formula & symmetry & functional & remark & excess enthalpy over a mechanical mixture of I-42m KNa2VSe4 and I-42m KLi2VSe4 [meV/atom] \\
\hline
K1 Li1 Na1 Se4 V1 & I-4, no. 82 & WC & doubtful: the cell and its end members may not have kept one structure & -5.934 \\